Simulation summary

(100)-oriented Sr2In2O5 surface (C2/m), 9.6 Å slab by r²SCAN+rVV10 → valence band maximum below the vacuum level 4.18 eV
RhClI2, Te atom occupying an I lattice site in a sheet, 1 out of 16 by DFT-LDA (remark: doubtful) → valence band maximum below the vacuum level 5.52 eV
(010)-oriented tellurium surface (P2_12_12_1), 17.0 Å slab by HSE06 hybrid DFT → valence band maximum below the vacuum level 4.88 eV; vs lab value: Te (P3121): ionisation energy = 4.9 eV (photoemission threshold)
BaTiO3 (C2/c), (010) surface, 10.8 Å film by r2SCAN meta-GGA → valence band maximum below the vacuum level 5.72 eV